Compound	Symmetry	Functional	Average volume per atom [Å^3/atom]
cubic Al2Li	No. 225	PET-OMAD-S (machine-learned potential)	17.2
CdHg2S3	C222	Stillinger-Weber (force field)	25.0
orthorhombic iron antimonate	No. 65	DFT (PBEsol)	11.1
trigonal CGe3	No. 156	DFT (PBEsol)	17.1